DFT results

- BNbO4 (I41/amd), W substituting for Nb, 1 in 6: r2SCAN total magnetic moment per cell 1 μB, maximum site-projected spin moment 0.754 μB
- Co$_{5}$Ir (Cmmm), (0 1 0) slab, 15.8-Å-thick slab: PBEsol magnetization M 1.40 μB per atom
- Zr$_{2}$CN (R$\bar{3}$m), (11$\bar{2}$0) slab, 6.5-Å-thick slab: r2SCAN electronic density of states near the Fermi level (within about 0.2 eV) 0.492 states/eV per atom
- CdZn$_{4}$MgO$_{6}$ (C2): SevenNet-0+D3(BJ) (machine-learned potential) heat of formation -1.60 eV atom⁻¹
- rock salt NaH: PBE0@PBE theoretical bandgap 5.49 eV
- Ta2O5 (Cmmm), (010) surface, 6.5 Å film: MACE-MPA-0 (machine-learned potential) surface energy per unit area 0.70 J/m2
- SnMgO$_{3}$ (Cm): PBEsol mass per unit volume 5.721 g/cm³, average nearest-neighbor distance ⟨d$_{NN}$⟩ 2.021 Å, unit cell dimension a 13.45 Å, lattice parameter b 3.186 Å, lattice parameter c 5.175 Å, β (conventional cell) 90.23 degrees
- TaW2Si6 (Fmmm), (001) surface, 20.7 Å film: optB86b-vdW electronic density of states near the Fermi level (within about 0.2 eV) 0.386 states/eV per atom
- WNb$_{2}$CN$_{2}$ (P3m1): PBE unit cell dimension a 2.949 Å, lattice parameter c 8.637 Å
- CuNa$_{2}$LiSe$_{2}$ (P$\bar{6}$m2), Cl dopant on a Se site (Cl$_{Se}$) (next to 3 Li), dopant: Cl, 12.5%: PBEsol unit cell dimension a 4.164 Å, lattice parameter c 8.152 Å, avg. dopant–NN distance (3 neighbors) 2.388 Å, volumetric strain based on volume per atom 3.865 %
- W$_{3}$TaSe$_{4}$Te$_{4}$ (P3m1), Sb dopant on a Te site (Sb$_{Te}$) (site 2 of 4), 1 in every 12 substituted: rVV10 electronic density of states near the Fermi level (within about 0.4 eV) 0.428 states/eV per atom
- CdS (I-4m2), Mn substituting for Cd, under +2% of biaxial strain in the (001) plane, 25% Mn: optB88-vdW total magnetic moment per cell 5 μB, maximum site-projected spin moment 4.489 μB
- MoTaC$_{2}$ (P$\bar{6}$m2), Nb dopant on a Ta site (Nb$_{Ta}$), dopant: Nb, 25%: r2SCAN electronic density of states near the Fermi level (within about 0.4 eV) 0.481 states/eV per atom
- Sn$_{2}$TeSe$_{3}$ (C2/m): PBE+D3(BJ) mass per unit volume 6.186 g/cm³, average nearest-neighbor distance ⟨d$_{NN}$⟩ 2.769 Å, unit cell dimension a 25.40 Å, lattice parameter b 3.876 Å, lattice parameter c 6.798 Å, β (conventional cell) 105.0 degrees
- Cd$_{5}$S$_{2}$SeTe$_{2}$ (R3m), (11$\bar{2}$0) slab, 4.3-Å-thick slab: PBE E$_{vac}$ − E$_{VBM}$ 5.45 eV
- TiBaO$_{3}$ (Cmm2), neutral vacancy on the Ti sublattice (V$_{Ti}$), biaxially strained by +2.4% in the (110) plane, cell of 30 atoms: r2SCAN total magnetic moment per cell 4 μB, maximum site-projected spin moment 0.532 μB
- L21 AlRu$_{2}$Nb, (1 1 0) slab, 6.6-Å-thick slab: PBE electronic density of states near the Fermi level (within about 0.2 eV) 0.803 states/eV per atom
- AlAgTe$_{2}$ (Pm), Ni dopant on an Ag site (Ni$_{Ag}$) (site 2 of 4), 1 in every 8 substituted: r2SCAN electronic density of states near the Fermi level (within about 0.4 eV) 0.416 states/eV per atom
- Sb$_{4}$AsTe$_{4}$Br, ultrathin sheet: PBE (remark: doubtful) E$_{vac}$ − E$_{VBM}$ 5.22 eV
- Bi2Te3-type In2Te3 (R-3m), Bi substituting for Te (6-fold site), 8.33% Bi: PBE+D3(BJ) electronic density of states near the Fermi level (within about 0.4 eV) 0.402 states/eV per atom
- NaKSe (F$\bar{4}$3m): GW (G₀W₀@PBE) theoretical bandgap 3.35 eV
- zinc-blende GaSb (F-43m), (110) surface, 13.0 Å film: r²SCAN+D3(BJ) conduction band minimum below the vacuum level 4.03 eV; vs lab value: electron affinity 4.06 eV (single crystal, (110) face, photoelectric threshold minus gap)
- CrB$_{2}$, (11$\bar{2}$0) slab, thickness ≈ 7 Å, W substituted for the outermost Cr: r2SCAN electronic density of states near the Fermi level (within about 0.2 eV) 0.363 states/eV per atom, spin polarisation near the Fermi level 39.14 %, maximum site-projected spin moment 1.877 μB
- SiGe (R$\bar{3}$m): PBEsol heat of formation 0.02 eV atom⁻¹
- TiMo3C3N (P3m1): r2SCAN (remark: doubtful: it includes the strain energy of another functional's geometry) heat of formation -0.27 eV atom⁻¹
- HfSSe (C2/m), ultrathin sheet, 3 layers thick: LDA theoretical E$_{g}$^dir 0.394 eV
- V$_{3}$Zr (Fm$\bar{3}$m): MACE-MPA-0 (machine-learned potential) volume 15.6 A^3/atom
- GaSc$_{2}$N$_{3}$ (I4/mmm), (0 0 1) slab, 13.2-Å-thick slab: LDA (remark: doubtful: it includes the strain energy of another functional's geometry) surface energy per unit area 1.26 J/m2
- WTi2VO8 (Cmm2), neutral Ti vacancy (site 1 of 2), 24-atom cell, from the pure elements: LDA (remark: doubtful: it includes the strain energy of another functional's geometry) defect formation enthalpy ΔH$_{f}$ 5.41 eV
- Sb$_{4}$S$_{3}$Te$_{3}$ (Cm), ultrathin sheet, 3 layers thick: PET-OMat-S+D3(BJ) (machine-learned potential) energy of cleavage 0.42 J/m2
- In$_{4}$FeMnO$_{8}$ (F$\bar{4}$3m): PBEsol (remark: not the ground state) volume 13.0 A^3/atom
- InAl2Sb3 (Imm2): HSE06@PBE theoretical E$_{g}$^dir 1.440 eV